Calculated properties

PBEsol (partly with r²SCAN force constants) + T-matrix and Boltzmann transport gives a Si atom occupying a Hf lattice site ($\mathrm{Si_{Hf}}$) in monoclinic hafnium oxide (space group P2$_1$/c) (neutral, Si relaxed off the site, 1e20 defects/cm³, averaged over directions) (remark: the same calculation in r2SCAN missed its lab check; the host's anharmonic force constants fit less well than usual; rough, as an atom is too loosely held to be harmonic) a lattice thermal conductivity (T = 300 K, boundary mean free path Λ$_b$ = 20 nm) of 4.26 W m⁻¹ K⁻¹, a lattice thermal conductivity (T = 300 K, boundary mean free path Λ$_b$ = 100 nm) of 5.77 W m⁻¹ K⁻¹ and a lattice thermal conductivity (T = 300 K, boundary mean free path Λ$_b$ = 1000 nm) of 6.83 W m⁻¹ K⁻¹. HSE06 (partly with r²SCAN force constants) + T-matrix and Boltzmann transport gives Ce on Al's site in wurtzite AlN (space group P63mc) (charge +1, no free-carrier scattering, 1e20 defects/cm³, averaged over directions) (remark: the same calculation in r2SCAN missed its lab check on dopants that give free carriers) a LTC at 300 K with the defect modelled solely by its mass difference ΔM of 132 W m⁻¹ K⁻¹. r²SCAN + T-matrix and Boltzmann transport gives Na on In's site in ZnInGaO4 (space group R3m) (ordered model, charge -2, no free-carrier scattering, averaged over directions) (remark: this method missed its lab check on dopants that give free carriers; the defect's scattering is probably a little low; the change in the bonds probably reaches beyond the atoms calculated; the real, disordered material conducts heat much less well) a κ$_L$ at 300 K with 1 × 10¹⁷ defects/cm³ of 24.8 W m⁻¹ K⁻¹, a phonon heat conductivity for 1 × 10¹⁸ defects per cubic centimetre at 300 K of 24.7 W m⁻¹ K⁻¹, a lattice heat conductivity for 1 × 10¹⁹ defects per cubic centimeter at 300 K of 24.3 W m⁻¹ K⁻¹, a phonon thermal conductivity at 300 K and a defect density of 1 × 10²⁰ cm⁻³ of 21.1 W m⁻¹ K⁻¹ and a lattice thermal conductivity κ$_L$ (300 K, 1e21 defects/cm³) of 12.1 W m⁻¹ K⁻¹. PBEsol (partly with r²SCAN force constants) + T-matrix and Boltzmann transport predicts that Ta at a substitutional site ($\mathrm{Ta_{Si}}$) in diamond cubic silicon (charge +1, Ta relaxed off the site, no free-carrier scattering) (remark: the same calculation in r2SCAN missed its lab check on dopants that give free carriers; from a small supercell, whose images affect the defect strongly) has a κ$_L$ at 300 K with 1 × 10¹⁷ defects/cm³ of 130 W m⁻¹ K⁻¹, a phonon heat conductivity for 1 × 10¹⁸ defects per cubic centimetre at 300 K of 120 W m⁻¹ K⁻¹, a lattice heat conductivity for 1 × 10¹⁹ defects per cubic centimeter at 300 K of 87.8 W m⁻¹ K⁻¹ and a phonon thermal conductivity at 300 K and a defect density of 1 × 10²⁰ cm⁻³ of 39.8 W m⁻¹ K⁻¹. HSE06 (partly with r²SCAN force constants) + T-matrix and Boltzmann transport gives the N vacancy in wurtzite gallium nitride (charge +1, no free-carrier scattering, 1e20 defects/cm³, averaged over directions) (remark: the same calculation in r2SCAN missed its lab check on dopants that give free carriers; the defect's scattering is probably a little low; a lower structure may have been missed; this charge state may not be the stable one) a lattice thermal conductivity (T = 300 K, boundary mean free path Λ$_b$ = 20 nm) of 16.2 W m⁻¹ K⁻¹, a lattice thermal conductivity (T = 300 K, boundary mean free path Λ$_b$ = 100 nm) of 32.1 W m⁻¹ K⁻¹ and a lattice thermal conductivity (T = 300 K, boundary mean free path Λ$_b$ = 1000 nm) of 52.6 W m⁻¹ K⁻¹. PBEsol (partly with r²SCAN force constants) + T-matrix and Boltzmann transport gives F on As's site in zinc-blende InAs (space group F-43m) (charge +2, F relaxed off the site, no free-carrier scattering, 1e20 defects/cm³) (remark: the same calculation in r2SCAN missed its lab check on dopants that give free carriers; the host's gap nearly or wholly closes in this functional; rough, as a distortion around the defect is nearly unstable) a LTC at 300 K with the defect modelled solely by its mass difference ΔM of 18.8 W m⁻¹ K⁻¹. HSE06 (partly with r²SCAN force constants) + T-matrix and Boltzmann transport gives a Ru atom occupying a Si lattice site ($\mathrm{Ru_{Si}}$) in 4H-silicon carbide (space group P6$_3$mc) (4H polytype, hexagonal (h) Si site, neutral, 1e20 defects/cm³, averaged over directions) (remark: the same calculation in r2SCAN missed its lab check; from a small supercell, whose images affect the defect strongly) a lattice thermal conductivity (T = 300 K, boundary mean free path Λ$_b$ = 20 nm) of 26.4 W m⁻¹ K⁻¹, a lattice thermal conductivity (T = 300 K, boundary mean free path Λ$_b$ = 100 nm) of 57.2 W m⁻¹ K⁻¹ and a lattice thermal conductivity (T = 300 K, boundary mean free path Λ$_b$ = 1000 nm) of 94.6 W m⁻¹ K⁻¹. r²SCAN + T-matrix and Boltzmann transport predicts that a Se atom occupying an As lattice site ($\mathrm{Se_{As}}$) in zinc-blende aluminum arsenide (charge +1, no free-carrier scattering, 1e20 defects/cm³) (remark: this method missed its lab check on dopants that give free carriers; the defect's scattering is probably a little low; the change in the bonds probably reaches beyond the atoms calculated) has a lattice thermal conductivity (T = 300 K, boundary mean free path Λ$_b$ = 20 nm) of 8.88 W m⁻¹ K⁻¹, a lattice thermal conductivity (T = 300 K, boundary mean free path Λ$_b$ = 100 nm) of 25.3 W m⁻¹ K⁻¹ and a lattice thermal conductivity (T = 300 K, boundary mean free path Λ$_b$ = 1000 nm) of 60.5 W m⁻¹ K⁻¹. HSE06 (partly with r²SCAN force constants) + T-matrix and Boltzmann transport gives a Ba atom occupying an Al lattice site ($\mathrm{Ba_{Al}}$) in α-alumina (space group R$\bar{3}$c) (charge -1, Ba relaxed off the site, no free-carrier scattering, 1e20 defects/cm³, averaged over directions) (remark: the same calculation in r2SCAN missed its lab check on dopants that give free carriers) a LTC at 300 K with the defect modelled solely by its mass difference ΔM of 28.0 W m⁻¹ K⁻¹. r²SCAN + T-matrix and Boltzmann transport gives Mg at a substitutional site ($\mathrm{Mg_{C}}$) in diamond (carbon) (charge +1, 3 unpaired electrons, no free-carrier scattering, 1e20 defects/cm³) (remark: this method missed its lab check on dopants that give free carriers; leaves out scattering by the defect's spin or reorientation) a lattice thermal conductivity (T = 300 K, boundary mean free path Λ$_b$ = 20 nm) of 62.5 W m⁻¹ K⁻¹, a lattice thermal conductivity (T = 300 K, boundary mean free path Λ$_b$ = 100 nm) of 171 W m⁻¹ K⁻¹ and a lattice thermal conductivity (T = 300 K, boundary mean free path Λ$_b$ = 1000 nm) of 341 W m⁻¹ K⁻¹. PBEsol (partly with r²SCAN force constants) + T-matrix and Boltzmann transport gives a Sb atom occupying a Si lattice site ($\mathrm{Sb_{Si}}$) in β-silicon nitride (charge +1, no free-carrier scattering, 1e20 defects/cm³, averaged over directions) (remark: the same calculation in r2SCAN missed its lab check on dopants that give free carriers; may not be converged in the phonon mesh; this method makes the pure crystal's conductivity far too high) a LTC at 300 K with the defect modelled solely by its mass difference ΔM of 71.9 W m⁻¹ K⁻¹. HSE06 (partly with r²SCAN force constants) + T-matrix and Boltzmann transport gives a Fe atom occupying a Ga lattice site ($\mathrm{Fe_{Ga}}$) in cubic gallium arsenide (neutral, 5 unpaired electrons) (remark: the same calculation in r2SCAN missed its lab check; leaves out scattering by the defect's spin or reorientation; the change in the bonds probably reaches beyond the atoms calculated) a κ$_L$ at 300 K with 1 × 10¹⁷ defects/cm³ of 46.2 W m⁻¹ K⁻¹, a phonon heat conductivity for 1 × 10¹⁸ defects per cubic centimetre at 300 K of 46.1 W m⁻¹ K⁻¹, a lattice heat conductivity for 1 × 10¹⁹ defects per cubic centimeter at 300 K of 45.0 W m⁻¹ K⁻¹, a phonon thermal conductivity at 300 K and a defect density of 1 × 10²⁰ cm⁻³ of 37.5 W m⁻¹ K⁻¹ and a lattice thermal conductivity κ$_L$ (300 K, 1e21 defects/cm³) of 19.2 W m⁻¹ K⁻¹. r²SCAN + T-matrix and Boltzmann transport predicts that N at a substitutional site ($\mathrm{N_{Ge}}$) in diamond-cubic germanium (charge -1, no free-carrier scattering, 1e20 defects/cm³) (remark: this method missed its lab check on dopants that give free carriers; sensitive to a small gap between the defect's levels) has a LTC at 300 K with the defect modelled solely by its mass difference ΔM of 52.2 W m⁻¹ K⁻¹ and a lattice thermal conductivity at 300 K with defect scattering from force-constant changes only of 41.3 W m⁻¹ K⁻¹. r²SCAN + T-matrix and Boltzmann transport gives a Fe interstitial ($\mathrm{Fe_{i}}$) in rock-salt magnesium oxide (charge +2, 4 unpaired electrons, no free-carrier scattering) (remark: this method missed its lab check on dopants that give free carriers; the defect's scattering is probably a little low; leaves out scattering by the defect's spin or reorientation; rough, as an atom is too loosely held to be harmonic) a κ$_L$ at 300 K with 1 × 10¹⁷ defects/cm³ of 53.7 W m⁻¹ K⁻¹, a phonon heat conductivity for 1 × 10¹⁸ defects per cubic centimetre at 300 K of 53.2 W m⁻¹ K⁻¹, a lattice heat conductivity for 1 × 10¹⁹ defects per cubic centimeter at 300 K of 49.1 W m⁻¹ K⁻¹, a phonon thermal conductivity at 300 K and a defect density of 1 × 10²⁰ cm⁻³ of 30.9 W m⁻¹ K⁻¹ and a lattice thermal conductivity κ$_L$ (300 K, 1e21 defects/cm³) of 9.99 W m⁻¹ K⁻¹. r²SCAN + T-matrix and Boltzmann transport predicts that a F atom occupying a P lattice site ($\mathrm{F_{P}}$) in zinc-blende gallium phosphide (charge +2, F relaxed off the site, no free-carrier scattering, 1e20 defects/cm³) (remark: this method missed its lab check on dopants that give free carriers; the defect's scattering is probably a little low) has a lattice thermal conductivity (T = 300 K, boundary mean free path Λ$_b$ = 20 nm) of 5.60 W m⁻¹ K⁻¹, a lattice thermal conductivity (T = 300 K, boundary mean free path Λ$_b$ = 100 nm) of 10.1 W m⁻¹ K⁻¹ and a lattice thermal conductivity (T = 300 K, boundary mean free path Λ$_b$ = 1000 nm) of 16.2 W m⁻¹ K⁻¹. PBEsol (partly with r²SCAN force constants) + T-matrix and Boltzmann transport predicts that Sb on In's site in zinc-blende InP (space group F-43m) (charge +2, no free-carrier scattering, 1e20 defects/cm³) (remark: the same calculation in r2SCAN missed its lab check on dopants that give free carriers) has a LTC at 300 K with the defect modelled solely by its mass difference ΔM of 50.3 W m⁻¹ K⁻¹. HSE06 (partly with r²SCAN force constants) + T-matrix and Boltzmann transport predicts that a Be atom occupying an Al lattice site ($\mathrm{Be_{Al}}$) in cubic aluminum antimonide (charge -1, no free-carrier scattering, 1e20 defects/cm³) (remark: the same calculation in r2SCAN missed its lab check on dopants that give free carriers; the defect's scattering is probably a little low) has a lattice thermal conductivity (T = 300 K, boundary mean free path Λ$_b$ = 20 nm) of 5.70 W m⁻¹ K⁻¹, a lattice thermal conductivity (T = 300 K, boundary mean free path Λ$_b$ = 100 nm) of 14.8 W m⁻¹ K⁻¹ and a lattice thermal conductivity (T = 300 K, boundary mean free path Λ$_b$ = 1000 nm) of 32.4 W m⁻¹ K⁻¹. r²SCAN + T-matrix and Boltzmann transport gives C on Be's site in wurtzite BeO (space group P63mc) (charge -4, C relaxed off the site, like an interstitial beside a vacancy, no free-carrier scattering, averaged over directions) (remark: this method missed its lab check on dopants that give free carriers; the defect's scattering is probably a little low) a κ$_L$ at 300 K with 1 × 10¹⁷ defects/cm³ of 352 W m⁻¹ K⁻¹, a phonon heat conductivity for 1 × 10¹⁸ defects per cubic centimetre at 300 K of 340 W m⁻¹ K⁻¹, a lattice heat conductivity for 1 × 10¹⁹ defects per cubic centimeter at 300 K of 255 W m⁻¹ K⁻¹, a phonon thermal conductivity at 300 K and a defect density of 1 × 10²⁰ cm⁻³ of 92.6 W m⁻¹ K⁻¹ and a lattice thermal conductivity κ$_L$ (300 K, 1e21 defects/cm³) of 23.9 W m⁻¹ K⁻¹. r²SCAN + T-matrix and Boltzmann transport predicts that a S atom occupying a P lattice site ($\mathrm{S_{P}}$) in zinc-blende aluminum phosphide (charge +1, no free-carrier scattering, 1e20 defects/cm³) (remark: this method missed its lab check on dopants that give free carriers) has a LTC at 300 K with the defect modelled solely by its mass difference ΔM of 106 W m⁻¹ K⁻¹. PBEsol (partly with r²SCAN force constants) + T-matrix and Boltzmann transport gives a Ta atom occupying a Si lattice site ($\mathrm{Ta_{Si}}$) in zinc-blende GeSi (ordered model, charge +1, Ta relaxed off the site, like an interstitial beside a vacancy, no free-carrier scattering) (remark: the same calculation in r2SCAN missed its lab check on dopants that give free carriers; rough, as it's largely extrapolated to long waves; from a small supercell, whose images affect the defect strongly; the real, disordered material conducts heat much less well; the force constants are rough) a lattice thermal conductivity κ$_L$ (300 K, 1e21 defects/cm³) of 8.63 W m⁻¹ K⁻¹. r²SCAN + T-matrix and Boltzmann transport predicts that a H interstitial ($\mathrm{H_{i}}$) in zinc-blende boron phosphide (charge +1, no free-carrier scattering) (remark: this method missed its lab check on dopants that give free carriers; rough, as an atom is too loosely held to be harmonic; its structure depends on the supercell's size) has a κ$_L$ at 300 K with 1 × 10¹⁷ defects/cm³ of 471 W m⁻¹ K⁻¹, a phonon heat conductivity for 1 × 10¹⁸ defects per cubic centimetre at 300 K of 457 W m⁻¹ K⁻¹, a lattice heat conductivity for 1 × 10¹⁹ defects per cubic centimeter at 300 K of 380 W m⁻¹ K⁻¹, a phonon thermal conductivity at 300 K and a defect density of 1 × 10²⁰ cm⁻³ of 212 W m⁻¹ K⁻¹ and a lattice thermal conductivity κ$_L$ (300 K, 1e21 defects/cm³) of 87.9 W m⁻¹ K⁻¹. r²SCAN + T-matrix and Boltzmann transport gives a Na atom occupying a Sn lattice site ($\mathrm{Na_{Sn}}$) in rutile tin dioxide (charge -3, no free-carrier scattering, 1e20 defects/cm³, averaged over directions) (remark: this method missed its lab check on dopants that give free carriers; the defect's scattering is probably a little low; the change in the bonds probably reaches beyond the atoms calculated) a lattice thermal conductivity (T = 300 K, boundary mean free path Λ$_b$ = 20 nm) of 9.41 W m⁻¹ K⁻¹, a lattice thermal conductivity (T = 300 K, boundary mean free path Λ$_b$ = 100 nm) of 16.4 W m⁻¹ K⁻¹ and a lattice thermal conductivity (T = 300 K, boundary mean free path Λ$_b$ = 1000 nm) of 25.4 W m⁻¹ K⁻¹. HSE06 (partly with r²SCAN force constants) + T-matrix and Boltzmann transport predicts that a Cr atom occupying a B lattice site ($\mathrm{Cr_{B}}$) in cubic boron arsenide (space group F$\bar{4}$3m) (charge +1, 2 unpaired electrons, no free-carrier scattering, 1e20 defects/cm³) (remark: the same calculation in r2SCAN missed its lab check on dopants that give free carriers; leaves out scattering by the defect's spin or reorientation; from a small supercell, whose images affect the defect strongly) has a lattice thermal conductivity (T = 300 K, boundary mean free path Λ$_b$ = 20 nm) of 17.4 W m⁻¹ K⁻¹, a lattice thermal conductivity (T = 300 K, boundary mean free path Λ$_b$ = 100 nm) of 41.3 W m⁻¹ K⁻¹ and a lattice thermal conductivity (T = 300 K, boundary mean free path Λ$_b$ = 1000 nm) of 71.2 W m⁻¹ K⁻¹. HSE06 (partly with r²SCAN force constants) + T-matrix and Boltzmann transport gives a Mo atom occupying a Ga lattice site ($\mathrm{Mo_{Ga}}$) in corundum-type gallium oxide (charge +3, no free-carrier scattering, 1e20 defects/cm³, averaged over directions) (remark: the same calculation in r2SCAN missed its lab check on dopants that give free carriers; the defect's scattering is probably a little low; the change in the bonds probably reaches beyond the atoms calculated) a lattice thermal conductivity (T = 300 K, boundary mean free path Λ$_b$ = 20 nm) of 4.96 W m⁻¹ K⁻¹, a lattice thermal conductivity (T = 300 K, boundary mean free path Λ$_b$ = 100 nm) of 7.20 W m⁻¹ K⁻¹ and a lattice thermal conductivity (T = 300 K, boundary mean free path Λ$_b$ = 1000 nm) of 10.3 W m⁻¹ K⁻¹. r²SCAN + T-matrix and Boltzmann transport gives As on O's site in wurtzite ZnO (space group P63mc) (charge -1, no free-carrier scattering, 1e20 defects/cm³, averaged over directions) (remark: this method missed its lab check on dopants that give free carriers; the defect's scattering is probably a little low) a lattice thermal conductivity at 300 K with defect scattering from force-constant changes only of 32.0 W m⁻¹ K⁻¹. PBEsol (partly with r²SCAN force constants) + T-matrix and Boltzmann transport gives a Fe atom occupying a B lattice site ($\mathrm{Fe_{B}}$) in c-boron nitride (charge +1, no free-carrier scattering) (remark: the same calculation in r2SCAN missed its lab check on dopants that give free carriers; the defect's scattering is probably a little low; from a small supercell, whose images affect the defect strongly) a κ$_L$ at 300 K with 1 × 10¹⁷ defects/cm³ of 864 W m⁻¹ K⁻¹, a phonon heat conductivity for 1 × 10¹⁸ defects per cubic centimetre at 300 K of 834 W m⁻¹ K⁻¹, a lattice heat conductivity for 1 × 10¹⁹ defects per cubic centimeter at 300 K of 693 W m⁻¹ K⁻¹, a phonon thermal conductivity at 300 K and a defect density of 1 × 10²⁰ cm⁻³ of 382 W m⁻¹ K⁻¹ and a lattice thermal conductivity κ$_L$ (300 K, 1e21 defects/cm³) of 126 W m⁻¹ K⁻¹. HSE06 (partly with r²SCAN force constants) + T-matrix and Boltzmann transport predicts that a P atom occupying a Sb lattice site ($\mathrm{P_{Sb}}$) in zinc-blende gallium antimonide (neutral, 1e20 defects/cm³) (remark: the same calculation in r2SCAN missed its lab check) has a lattice thermal conductivity (T = 300 K, boundary mean free path Λ$_b$ = 20 nm) of 4.05 W m⁻¹ K⁻¹, a lattice thermal conductivity (T = 300 K, boundary mean free path Λ$_b$ = 100 nm) of 8.78 W m⁻¹ K⁻¹ and a lattice thermal conductivity (T = 300 K, boundary mean free path Λ$_b$ = 1000 nm) of 18.3 W m⁻¹ K⁻¹. PBEsol (partly with r²SCAN force constants) + T-matrix and Boltzmann transport predicts that the In vacancy in w-indium nitride (charge -3, no free-carrier scattering, averaged over directions) (remark: the same calculation in r2SCAN missed its lab check on dopants that give free carriers; the defect's scattering is probably a little low; rough, as it's largely extrapolated to long waves; the host's gap nearly or wholly closes in this functional; a lower structure may have been missed; this charge state may not be the stable one) has a lattice thermal conductivity κ$_L$ (300 K, 1e21 defects/cm³) of 9.21 W m⁻¹ K⁻¹.